Calculated properties

1. tetragonal In₂FeO₄ (I4₁/amd): rev-vdW-DF2 density of states within about 0.4 eV of the Fermi level 0.444 states/eV per atom, spin polarisation near the Fermi level -94.37 %, largest spin moment on one atom 3.575 μB
2. Ti2Rh5Si (Pbam), neutral Si-on-Rh antisite (next to 6 Rh, 2 Si and 4 Ti), 32-atom cell: DFT-LDA density of states within about 0.4 eV of the Fermi level 0.411 states/eV per atom
3. hexagonal In₂FeY₆ (P6̄2m), neutral Y vacancy (14-fold site), 27-atom cell: HSE06 hybrid DFT density of states within about 0.4 eV of the Fermi level 0.648 states/eV per atom, spin polarisation near the Fermi level 2.58 %, net spin moment of the cell 3.223 μB, largest spin moment on one atom 3.056 μB
4. CuTi4InSe8 (I-4m2), neutral Se vacancy (next to 1 In and 3 Ti), 28-atom cell: DFT (PBEsol) density of states within about 0.4 eV of the Fermi level 0.664 states/eV per atom, spin polarisation near the Fermi level 1.80 %, net spin moment of the cell 0.451 μB, largest spin moment on one atom 0.549 μB
5. rhombohedral V₂O₃, Cl-on-O substitution, 1 in 24: DFT (PBEsol) (remark: doubtful) density of states within about 0.4 eV of the Fermi level 0.616 states/eV per atom, spin polarisation near the Fermi level 24.04 %, net spin moment of the cell 14.22 μB, largest spin moment on one atom 1.126 μB
6. trigonal TaSi₂ (P3₂12), Pd-on-Si substitution, 1 in 18: mBEEF density of states within about 0.4 eV of the Fermi level 0.295 states/eV per atom
7. hexagonal Cu₉Co₄Ru (P6̄m2), Rh-on-Co substitution (site 1 of 2), 8.33% Rh: r2SCAN meta-GGA density of states within about 0.4 eV of the Fermi level 0.590 states/eV per atom, spin polarisation near the Fermi level -33.11 %, net spin moment of the cell 21.95 μB, largest spin moment on one atom 1.927 μB
8. Nb4C2SiGe (P-6m2), O substituting for C, 1 in 8: HSE06 hybrid DFT density of states within about 0.4 eV of the Fermi level 0.307 states/eV per atom
9. rhombohedral Ti₂CGe (R3̄m): r2SCAN meta-GGA density of states within about 0.4 eV of the Fermi level 0.516 states/eV per atom
10. 1T-SiTe₂, Au-on-Si substitution, 25% Au: rev-vdW-DF2 density of states within about 0.4 eV of the Fermi level 0.532 states/eV per atom
11. Cu2GeS3 (Imm2): TM density of states within about 0.4 eV of the Fermi level 0.126 states/eV per atom
12. trigonal V₂Mo₂S₇Se (P3m1), neutral antisite Mo on the vanadium sublattice (next to 6 S), 36-atom cell: r2SCAN+rVV10 density of states within about 0.4 eV of the Fermi level 0.182 states/eV per atom, spin polarisation near the Fermi level -41.40 %, net spin moment of the cell 4.393 μB, largest spin moment on one atom 0.950 μB